Simulation summary

## second intermediate in the aqueous cleavage of the Si-O bond of Si(OH)3-OHf(OH)3 (a cluster model of a silicate of Hf) by water (helped by H3PO4), 3 further explicit waters, etchant at 1 mol/L, associative path; at this point: adduct
B3LYP-D4/C-PCM results
Si–O distance to the leaving group: 1.821 Å

## beta-Si3N4 (space group P63/m), Sb on N's site, charge +1, spin 1/2, on the N site with 3 Si at a mean 1.74 Å, about Cs symmetry
HSE06 results
remark: this charge is never the stable one
total spin-up minus spin-down population of the N atoms: 0.42 electrons
total spin-up minus spin-down population of the Sb atoms: 0.36 electrons
total spin-up minus spin-down population of the Si atoms: 0.21 electrons

## InGaZnO4 in the amorphous state, O atom (bonded to 2 Ga and 1 Zn; 2.92 Å from the defect) at interstitial H (charge -1; as H on metal; nearest metals Zn at 1.6 Å, In at 2.0 Å, Zn at 2.5 Å, Zn at 2.5 Å and Ga at 3.0 Å)
r2SCAN results
remark: not checked against measurements; a learned potential made the glass; usually not the lowest form at this charge; without the cell's charged background, about 0.2 eV higher per unit of positive charge; with the core hole its sign may differ
initial-state contribution to the O 1s binding energy shift from the average over O atoms in the defect-free film: -0.02 eV
O 1s BE shift (initial state only, same atom, defective minus pristine): 0.04 eV

## Si(111), with one H on each top Si atom, etch step (*Si)GeBr3 + Br(g) → *Si• + GeBr4(g) (Br• breaking the last Ge-Si back bond, from the Ge side), 1.15 nm² cell
HSE06-D3(BJ)//r2SCAN+rVV10 with a ωB97M-V cluster correction results
remark: not checked against measurements; without the halogen atom's spin-orbit coupling
pre-reaction adsorption energy, negative for a bound state: -0.19 eV
energy of the separated products relative to the separated reactants: -0.05 eV
reaction energy with products still adsorbed, relative to the separated reactants: -0.60 eV